Computed values

HSE06 gives RaCu2ThS4 (radium copper thorium sulfide) (C2/m) a calculated band gap of 1.9 eV.

r2SCAN gives Ti2InSnC (titanium indium tin carbide) (R3m) a calculated band gap of 0.0 eV.

r2SCAN gives TiWB2 (titanium tungsten boride) (Amm2) a calculated band gap of 0.0 eV.

HSE06 predicts that MgAl3As3Te (P3m1) has a calculated band gap of 1.2 eV.